Calculated properties

MnP-type NiSi (space group Pnma), (100) surface, 10.1 Å film by MACE-MPA-0 (machine-learned potential) => surface energy σ 2.0 J m⁻²
ZnSiN2 (space group P3m1, No. 156), (11-20) surface, 6.1 Å thick layer by MACE-MPA-0 (machine-learned potential) => surface energy σ 1.0 J m⁻²